Calculated properties

copper dialuminide (CuAl2) in I4/mcm, free-standing 1.84 nm thick (110) film, 17-layer slab, Al-terminated on both sides, outermost Al–Al interlayer spacing 1.35 Å before relaxation, ordered H adlayer on the top surface at 4.9 atoms/nm², transport along [001] at 300 K, projected onto atomic spheres; DFT (r2SCAN); fraction of the ballistic conductance carried by layer 12 from the top (Al) 3.0 %; fraction of the ballistic conductance carried by layer 13 from the top (Al) 5.7 %; fraction of the ballistic conductance carried by layer 14 from the top (Al) 2.5 %; fraction of the ballistic conductance carried by layer 15 from the top (Cu) 14.2 %; fraction of the ballistic conductance carried by layer 16 from the top (Al) 2.5 %; fraction of the ballistic conductance carried by layer 17 from the top (Al) 5.7 %
clean β-Si3N4(10-10) surface, surface Si atom (bonded to 3 N, and to Cl of the adsorbate; 0.4 Å above the adsorbate-free surface's top heavy atom; Si-N 1.68 to 1.74 Å, Si-adsorbate Cl 2.21 Å) beside reacted HfCl4 (split into Cl2Hf (on N and Si) and 2 × Cl (on Si)), adsorbate coverage of 0.76 per nm²; r²SCAN ΔSCF on r²SCAN+rVV10 geometries (remark: its lab check passed, but had no case like this; other products may be lower); BE(Si 2p3/2) relative to E_vac of the surface prior to adsorption (single-line experimental calibration) 108.57 eV; ΔBE(Si 2p3/2) vs. the substrate peak 1.18 eV; initial-state contribution to the substrate-referenced silicon 2p3/2 binding-energy shift 1.19 eV; Si 2p3/2 final-state shift vs. the substrate line -0.01 eV